Simulation summary

At the MACE-MPA-0+D3(BJ) (machine-learned potential) level, orthorhombic Ca2Sr2As2O in No. 35 (2 + 2 superlattice) shows a V/N of 24.8 Å^3/atom.